{"formula": "YHf₃N₄ (yttrium hafnium nitride)", "sg": "P-3m1", "xc": "DFT-r2SCAN", "density [g/cc]": 11.55, "energy above the lowest-energy combination of other phases [meV per atom]": 52, "atomization energy per atom [eV atom⁻¹]": 7.19, "density of states at the Fermi level [per eV per atom]": 0.30}
{"formula": "BaTa₂O₆ (barium tantalum oxide)", "sg": "P4/mmm", "xc": "G0W0 from r2SCAN (with r2SCAN's spin-orbit coupling added)", "calculated Eg^dir (G0W0+SOC) [eV]": 4.20, "calculated ΔEg (direct minus fundamental, SOC-corrected G0W0) [eV]": 0.35}
{"formula": "Tc₂OsC (technetium osmium carbide)", "sg": "P-6m2", "xc": "DFT-PBE", "volume per atom [A^3/atom]": 12.1}
{"formula": "B9C2N9", "sg": "P3m1", "xc": "DFT-r2SCAN", "calculated Eg [eV]": 4.43}
{"formula": "CaBi2O6", "sg": "P-31m", "xc": "DFT-PBE", "density [g/cc]": 6.66, "energy above the lowest-energy combination of other phases [meV per atom]": 25, "atomization energy per atom [eV atom⁻¹]": 4.19}
{"formula": "CsTl₄BrCl₄", "sg": "P-3m1", "xc": "DFT-r2SCAN", "energy above the lowest-energy combination of other phases [meV per atom]": 27}
{"formula": "CeRhGe2", "sg": "Cmcm", "xc": "DFT-r2SCAN", "largest atomic magnetic moment [μ_B]": 0.92, "μ_0M_s [T]": 0.00, "magnitude of the spin polarisation of the Fermi-level density of states [%]": 0.0, "energy advantage of parallel spin alignment over the best alternative arrangement [meV per magnetic atom]": -5}
{"formula": "Bi₂Cu₇S₇ (bismuth copper sulfide)", "sg": "R3m", "xc": "DFT-r2SCAN", "enthalpy of formation [eV atom⁻¹]": -0.26}
{"formula": "ScAgSn intermetallic", "sg": "F-43m", "xc": "DFT-r2SCAN", "density [g/cc]": 6.63, "atomization energy per atom [eV atom⁻¹]": 3.86, "density of states at the Fermi level [per eV per atom]": 0.12}
{"formula": "LiCoCr₄O₈ (lithium cobalt chromium oxide)", "sg": "F-43m", "xc": "r2SCAN+U", "density [g/cc]": 4.71, "energy above the lowest-energy combination of other phases [meV per atom]": 14}
{"formula": "RhSbS", "sg": "P2₁3", "xc": "DFT-r2SCAN", "magnetic moment [μB/atom]": 0.00}
{"formula": "LuNi₅ intermetallic", "sg": "P6/mmm", "xc": "DFT-r2SCAN", "density [g/cc]": 10.04, "energy above the lowest-energy combination of other phases [meV per atom]": -15, "atomization energy per atom [eV atom⁻¹]": 4.90, "density of states at the Fermi level [per eV per atom]": 0.72}